## free-standing (011) slab of polar orthorhombic (Pca21) HfO₂ with 8 cation layers, polar axis c, with 1 × (O²⁻ added on the positive face and O²⁻ taken off on the negative face) per 37 Å² cell
one-shot HSE06 on r²SCAN+rVV10 orbitals and geometries results
remark: not checked against measurements; includes the effect of the field from its faces' net charge; it may have no barrier to the lower form; rough, as the bare film leaves this phase; only metastable
reaction energy per pair of charges placed on the surfaces, relative to the clean slab (negative if favourable): 2.055 eV

## otherwise clean Si(001)-2×1, reaction C2H5* → H* + C2H4(g) (β-hydride elimination; the group's β H atom goes to a surface Si atom that is two bonds from its site) at the two atoms of one dimer (Si-C2H5 and Si-H), 2.36 nm² cell
rev-vdW-DF2//r²SCAN+rVV10 results
remark: not checked against measurements; a state with two lone dangling bonds may have a lower, spin-polarized form
energy change of reaction, final state = separated products: 1.96 eV
ΔEr to the adsorbed product state, prior to desorption: 1.28 eV
desorption energy of the gaseous product: 0.68 eV